{"compound": "Al₂O₃ on InGaZn₄O₇ (both amorphous)", "system": "O vacancy (charge 0; 2.2 Å into the amorphous InGaZn4O7 from the interface; nearest its centre are Zn at 1.7 Å, Zn at 1.8 Å and Zn at 1.8 Å) in a stack", "method": "PBEsol on HSE06 geometries", "remark": "atoms' shifts narrowly missed their lab check; one small model of the interface", "defect-induced initial-state Zn 2p core-level shift for one atom 1.7 Å from the defect center [eV]": 0.76, "initial-state contribution to the defect-induced Zn 2p binding-energy shift ΔE_B of an individual atom 1.8 Å from the defect center (algebraically lower of 2 distinct shifts at that distance) [eV]": 0.68, "initial-state contribution to the defect-induced Zn 2p binding-energy shift ΔE_B of an individual atom 1.8 Å from the defect center (algebraically higher of 2 distinct shifts at that distance) [eV]": 0.83, "defect-induced initial-state Zn 2p core-level shift for one atom 1.9 Å from the defect center [eV]": 0.84, "defect-induced initial-state O 1s core-level shift for one atom 2.7 Å from the defect center [eV]": 0.15, "defect-induced initial-state O 1s core-level shift for one atom 2.8 Å from the defect center [eV]": 0.13}
{"compound": "SiO₂ on InGaZnO₄ (both amorphous)", "system": "interstitial O (charge -2; 1.8 Å into the amorphous InGaZnO4 from the interface; nearest its centre are O at 0.0 Å, Zn at 1.9 Å and Ga at 1.9 Å) in a stack", "method": "PBEsol on HSE06 geometries", "remark": "atoms' shifts narrowly missed their lab check; one small model of the interface; includes a wider rearrangement of the stack", "defect-induced initial-state Zn 2p core-level shift for one atom 3.4 Å from the defect center [eV]": -0.42, "initial-state contribution to the defect-induced O 1s binding-energy shift ΔE_B of an individual atom 3.4 Å from the defect center (algebraically lower of 2 distinct shifts at that distance) [eV]": -0.25, "initial-state contribution to the defect-induced O 1s binding-energy shift ΔE_B of an individual atom 3.4 Å from the defect center (algebraically higher of 2 distinct shifts at that distance) [eV]": 0.03, "defect-induced initial-state Si 2p core-level shift for one atom 3.5 Å from the defect center [eV]": -0.46}